Calculations on AgB2Br8Tl (R-3) with r²SCAN+rVV10 yield an electrons per atom (filled shells, Tl 6s) of 2.0, a band centre from the valence band top (filled shells, Tl 6s) of -3.55 eV, an electrons per atom (filled shells, Tl 6p) of 0.8, an electrons per atom (filled shells, Ag 4d) of 9.9, a band centre from the valence band top (filled shells, Ag 4d) of -2.02 eV and an electrons per atom (filled shells, B 2p) of 2.2.